First-principles data

[PBEsol on HSE06 geometries] m-hafnium oxide, lanthanum incorporated on the hafnium sublattice (La_Hf), charge +2, spin 3/2, about C1 symmetry, nucleus: O with 1 O at 2.09 Å and 4 Hf at 2.20 to 2.45 Å, 8.04 Å from the atom with the most spin (remark: a lower, rearranged state exists): isotropic ¹⁷O hyperfine constant A_iso = -17.5 MHz, A_dip(¹⁷O) (A∥ = A_iso + 2A_dip) = -20.3 MHz, nuclear quadrupole coupling constant of ¹⁷O = -5.64 MHz, net spin within the atom's Voronoi cell = 0.388 electrons
[HSE] β-Ga2O3 (C2/m), C on O's site next to S on O's site, charge +1, spin 1/2, on the O site with 3 Ga at a mean 1.91 Å and the O site with 3 Ga at a mean 1.91 Å, about C1 symmetry, nucleus: O with 3 Ga at 1.84 to 1.92 Å, 2.9 Å from the atom with the most spin (remark: this charge is never the stable one): isotropic ¹⁷O hyperfine constant A_iso = -13.2 MHz, A_dip(¹⁷O) (A∥ = A_iso + 2A_dip) = -4.93 MHz, nuclear quadrupole coupling constant of ¹⁷O = 6.60 MHz, η = 0.14, net spin within the atom's Voronoi cell = 0.028 electrons, integrated s spin density inside the atomic PAW sphere = 0.002 electrons